Computed values

Hf$_{3}$C$_{2}$N in Immm, orthorhombic
functional: r²SCAN
abs. cross section per particle volume (small sphere in water, 400–700 nm): 17 μm²/μm³
abs. cross section per particle volume (small sphere in water, 700–1350 nm): 16 μm²/μm³